First-principles data

NiAs-type molybdenum mononitride by DFT-PBEsol => N(E) within ~0.2 eV of E_F 0.464 states/eV per atom, average Fermi velocity 6.999 10⁵ m/s
HfN2V in No. 123, -2.4% uniaxial strain parallel to [100] by DFT (r2SCAN) (remark: not the ground state) => N(E) within ~0.2 eV of E_F 0.339 states/eV per atom, average Fermi velocity 4.796 10⁵ m/s, spin polarisation in the vicinity of the Fermi level 42.35 %, highest spin moment of any atom 1.851 μB
FeMnNi3Pd3 in No. 115, (001) in-plane biaxial strain of +0.5% by DFT-PBEsol => N(E) within ~0.2 eV of E_F 0.685 states/eV per atom, spin polarisation in the vicinity of the Fermi level -39.95 %, highest spin moment of any atom 3.688 μB, energy difference ΔE with respect to the unstrained lattice 0.413 meV/atom, half-trace of the in-plane stress tensor (compression negative) 1.180 GPa
δ-niobium(III) nitride by DFT-PBEsol => N(E) within ~0.2 eV of E_F 0.481 states/eV per atom, average Fermi velocity 8.447 10⁵ m/s
SeTeTi, 2D form by DFT (r2SCAN) => N(E) within ~0.2 eV of E_F 0.315 states/eV per atom, average two-dimensional elastic modulus E_2D 53.79 N/m
MoNbS6W, 2D form by DFT-PBEsol => N(E) within ~0.2 eV of E_F 0.356 states/eV per atom
ZrTi2N3 in I4/mmm by DFT-PBEsol => N(E) within ~0.2 eV of E_F 0.381 states/eV per atom
AgAlAu2Li4 in No. 166 by DFT-PBEsol => N(E) within ~0.2 eV of E_F 0.317 states/eV per atom
PdPtTe2 in Pmmm, +3% uniaxial strain along [001], other dimensions held by DFT-PBEsol => N(E) within ~0.2 eV of E_F 0.243 states/eV per atom, average Fermi velocity 4.365 10⁵ m/s, energy difference ΔE with respect to the unstrained lattice 11.75 meV/atom, longitudinal stress in uniaxial tension (+) or compression (−) 4.849 GPa
N2VW in No. 194 by DFT-PBE => N(E) within ~0.2 eV of E_F 0.272 states/eV per atom
Ge2IrNi in No. 31, (001) in-plane biaxial strain of +2% by DFT-PBE => N(E) within ~0.2 eV of E_F 0.223 states/eV per atom
Al2BiNi4Sb in No. 6 by DFT (LDA) => N(E) within ~0.2 eV of E_F 0.400 states/eV per atom
AlMn2Nb in No. 225 by AM05 => N(E) within ~0.2 eV of E_F 0.778 states/eV per atom, average Fermi velocity 2.330 10⁵ m/s, spin polarisation in the vicinity of the Fermi level -90.58 %, highest spin moment of any atom 1.123 μB
AgNiRu6 in No. 187, at the lattice parameters of Co6AgNi by vdW-DF-C09 => N(E) within ~0.2 eV of E_F 1.193 states/eV per atom
ordered Sn0.125Si0.875 in No. 156 by BLYP => N(E) within ~0.2 eV of E_F 0.073 states/eV per atom
metallic silver, +3.6% [110] uniaxial strain, lateral dimensions fixed by SCC-DFTB (tight binding) (remark: doubtful: the differences between the cells may be largely numerical noise or rounding) => N(E) within ~0.2 eV of E_F 0.347 states/eV per atom, average Fermi velocity 11.54 10⁵ m/s